Calculated properties

According to r2SCAN+rVV10, a neutral H interstitial in Ba2F2BrI (P4mm) (24-atom cell) has a total spin magnetic moment of the cell of 1 μ_B and a maximum site-projected spin moment of 0.662 μ_B.
At the AM05 level, Mn substituting for Fe in FeGa3 (P42/mnm) (1 in 8) shows a total spin magnetic moment of the cell of 1 μ_B and a maximum site-projected spin moment of 0.746 μ_B.
At the HISS level, a Zn substitutional on Al (ZnAl) in NiAl2O4 spinel (1 in every 16 substituted) shows a total spin magnetic moment of the cell of 17 μ_B and a maximum site-projected spin moment of 1.947 μ_B.
According to DFT-PBEsol, a Se substitutional on Al (SeAl) in 3R-CuAlO2 (1 in every 7 substituted) has a total spin magnetic moment of the cell of 1 μ_B and a maximum site-projected spin moment of 0.348 μ_B.
At the WC level, P substituting for O (6-fold site) in Sr6ZrO8 (Fm-3m) (12.5% P) shows a total spin magnetic moment of the cell of 1 μ_B and a maximum site-projected spin moment of 0.458 μ_B.
At the DFT (r2SCAN) level, a neutral Zn vacancy (next to 3 S and 1 Te) in Zn3S2Te (Imm2) (30-atom cell) (remark: doubtful) shows a total spin magnetic moment of the cell of 0.486 μ_B and a maximum site-projected spin moment of 0.090 μ_B.
According to SOGGA, a Ru substitutional on W (RuW) in wolframite-type ZnWO4 (1 in every 4 substituted) has a total spin magnetic moment of the cell of 2 μ_B and a maximum site-projected spin moment of 1.124 μ_B.
At the r2SCAN+rVV10 level, a Pd substitutional on Bi (PdBi) (site 2 of 2) in SrBi2O4 (C2/m) (doped with 25% palladium) shows a total spin magnetic moment of the cell of 1 μ_B and a maximum site-projected spin moment of 0.376 μ_B.
At the r2SCAN+rVV10 level, a neutral vacant Pd site (VPd) (site 1 of 2) in CrPtPd6 (P4/mmm) (32-atom supercell) (remark: doubtful) shows a total spin magnetic moment of the cell of 8.683 μ_B.
At the B3PW91 level, a Bi substitutional on Zr (BiZr) in orthorhombic perovskite SrZrO3 (Pnma) (1 in every 8 substituted) (remark: doubtful) shows a total spin magnetic moment of the cell of 0.500 μ_B and a maximum site-projected spin moment of 0.107 μ_B.
According to DFT (r2SCAN), a neutral Sn vacancy in SnGeSi6 (Pmm2) (32-atom cell) (remark: doubtful) has a total spin magnetic moment of the cell of 0.074 μ_B.
At the DFT-PBEsol level, a neutral vacant Co site (VCo) in MoCoGa (I4mm) (27-atom supercell) (remark: doubtful) shows a total spin magnetic moment of the cell of 1.408 μ_B.
According to DFT (r2SCAN), Nb substituting for Hf in Sr2HfSnO6 (P21/c) (1 in 4) has a total spin magnetic moment of the cell of 1 μ_B.
According to DFT (r2SCAN), a neutral vacant Sn site (VSn) in zinc-blende SnC (32-atom supercell) has a total spin magnetic moment of the cell of 4.002 μ_B and a maximum site-projected spin moment of 0.431 μ_B.
According to r2SCAN+rVV10, a Bi substitutional on S (BiS) (site 2 of 2) in Ga3Se2S (P3m1) (1 in every 6 substituted) (remark: doubtful) has a total spin magnetic moment of the cell of 0.125 μ_B and a maximum site-projected spin moment of 0.026 μ_B.
According to r2SCAN+rVV10, a neutral Ca vacancy in LiCaCl3 (R3c) (40-atom cell) has a total spin magnetic moment of the cell of 2 μ_B and a maximum site-projected spin moment of 0.245 μ_B.
According to DFT-PBEsol, a neutral vacant N site (VN) (site 1 of 2) in Al2NP (P3m1) (32-atom supercell) (remark: doubtful: the moment doesn't fit the electron count, so bands are partly filled on this k-mesh) has a total spin magnetic moment of the cell of 0.556 μ_B and a maximum site-projected spin moment of 0.025 μ_B.
According to DFT (r2SCAN), neutral interstitial Cl (Cl_i) in TlCdCrCl6 (P312) (27-atom supercell) has a total spin magnetic moment of the cell of 8 μ_B and a maximum site-projected spin moment of 2.770 μ_B.
According to TASK, a neutral Al vacancy in Sc5AlN6 (Pmmm) (48-atom cell) (remark: doubtful) has a total spin magnetic moment of the cell of 0.466 μ_B and a maximum site-projected spin moment of 0.076 μ_B.
At the r2SCAN+rVV10 level, a neutral In vacancy (site 1 of 3) in Y2Sc2In3N7 (R3m) (42-atom cell) (remark: doubtful: the moment doesn't fit the electron count, so bands are partly filled on this k-mesh) shows a total spin magnetic moment of the cell of 1.956 μ_B and a maximum site-projected spin moment of 0.368 μ_B.
At the DFT-PBEsol level, a neutral Li interstitial defect (Li_i) in Y3AlO6 (R-3) (40-atom supercell) (remark: doubtful: the moment doesn't fit the electron count, so bands are partly filled on this k-mesh) shows a total spin magnetic moment of the cell of 0.534 μ_B and a maximum site-projected spin moment of 0.017 μ_B.
At the SOGGA level, a Cr substitutional on Al (CrAl) (4-fold site) in Bi2Al4O9 (Pbam) (1 in every 8 substituted) shows a total spin magnetic moment of the cell of 2.999 μ_B and a maximum site-projected spin moment of 2.590 μ_B.
According to DFT-PBEsol, a Sb substitutional on Se (SbSe) in Ag3TeSe3Br (R3m) (1 in every 12 substituted) has a total spin magnetic moment of the cell of 1 μ_B and a maximum site-projected spin moment of 0.250 μ_B.
At the DFT (LDA) level, a Fe substitutional on Pb (FePb) (site 2 of 2) in Pb3O4 (Pbam) (1 in every 12 substituted) shows a total spin magnetic moment of the cell of 4.011 μ_B and a maximum site-projected spin moment of 3.626 μ_B.